{"compound": "a-InGaZnO₄ at a low density of 5.53 g/cm³", "system": "O atom (bonded to 1 In, 1 Ga and 2 Zn; 3.17 Å from the defect) at an O vacancy (charge +2; the missing O was bonded to 2 In, 1 Ga and 1 Zn; nearest metals Zn at 2.2 Å, In at 2.5 Å, In at 2.6 Å, Ga at 3.0 Å and Ga at 3.3 Å)", "method": "DFT (r2SCAN)", "remark": "not checked against measurements; a learned potential made the glass; includes a lasting rearrangement of the glass; without the cell's charged background, about 0.2 eV higher per unit of positive charge; with the core hole its sign may differ", "O 1s BE shift (initial state only) vs. mean O BE of the defect-free film [eV]": 0.83, "initial-state O 1s core-level binding energy shift relative to the same atom in the defect-free structure [eV]": 0.29}